Simulation summary

Crystal  Symmetry  System  Method  Remark  Binding energy (positive if they attract) (Fermi level at the host's own trapped hole's level) [eV]
monoclinic HfO2  P21/c  C on O's site next to interstitial Li  DFT-HSE06  the host may rearrange around C_O–Li_i(+7); C_O–Li_i(+7) may not be converged; the host may rearrange around C_O(+6); C_O(+6) may not be converged  -0.90